Computed values

Task: estimate the r2SCAN+U result for CrVMoO<sub>7</sub> (space group P-1).
Answer: isochoric specific heat at 298 K 0.574 J/(g K)

Task: estimate the DFT-r2SCAN result for AgZnPS4 (space group Pna21).
Answer: isochoric specific heat at 298 K 0.459 J/(g K)

Q: What does r2SCAN+rVV10 give for Rb<sub>3</sub>InS<sub>3</sub> (space group C2/m)?
A: The isochoric specific heat at 298 K is 0.356 J/(g K).

Q: What does r2SCAN+U give for spinel cadmium manganite?
A: The isochoric specific heat at 298 K is 0.473 J/(g K).